Within r²SCAN, orthorhombic BaLa4O6 (#63) is found to have a cell volume per atom of 17.9 Å³ per atom.